When monoclinic Ca2BiF (P21/c, no. 14) is calculated with SevenNet-l3i5 (machine-learned potential), the formation energy is -1.98 eV/atom.
When tetragonal LaYSc2Zn2In2 (P-4m2, no. 115) is calculated with GGA-PBEsol, the formation energy is -0.35 eV/atom.
When tetragonal BaCoAuP (P4/nmm, no. 129) is calculated with HSE (remark: doubtful: it includes the strain energy of another functional's geometry), the formation energy is -0.63 eV/atom.
We ran PET-OMat-S (machine-learned potential) on Co2VSiGe (Cmcm) and found that its formation energy is -0.17 eV/atom.
When orthorhombic La5FeAg2 (Pbam, no. 55) is calculated with GGA-PBEsol, the formation energy is -0.09 eV/atom.
When monoclinic Y8C4Bi (C2/m, no. 12) is calculated with GGA-PBEsol, the formation energy is -0.40 eV/atom.
We ran DFT-LDA on tetragonal CaCo2Si2N (I4/mmm, no. 139) (remark: doubtful: it includes the strain energy of another functional's geometry) and found that its formation energy is -0.87 eV/atom.
We ran r²SCAN+D3(BJ) on an isolated sheet of monoclinic ordered Sb2S0.5Te2.5 (C2/m, no. 12) (1L) and found that its formation energy is -0.09 eV/atom.
When orthorhombic Ba2PdO3 (Immm, no. 71) is calculated with GGA-PBEsol, the formation energy is -2.03 eV/atom.
We ran MACE-MPA-0 (machine-learned potential) on Mg3Pd3Ga2 (Cmcm) and found that its formation energy is -0.59 eV/atom.
When rhombohedral BiSbTe3 (R3m, no. 160) is calculated with PET-OMat-S+D3(BJ) (machine-learned potential), the formation energy is -0.17 eV/atom.
When monoclinic Hf3TiBr10I2 (Cm, no. 8) is calculated with r²SCAN+D3(BJ), the formation energy is -1.65 eV/atom.